Calculated properties

| formula | system | method | remark | quadrupole coupling C_Q of ¹⁷O [MHz] |
|---|---|---|---|---|
| InGaZnO4 (amorphous, low density, 5.24 g/cm³) | O atom (bonded to 2 In and 2 Zn; 3.11 Å from the defect) at interstitial H (charge +1; as a hydroxyl; nearest metals In at 2.6 Å, Zn at 2.6 Å, Ga at 2.7 Å, In at 2.8 Å and Zn at 2.8 Å) | LAK on r2SCAN geometries | such values missed their lab check; a learned potential made the glass | -3.29 |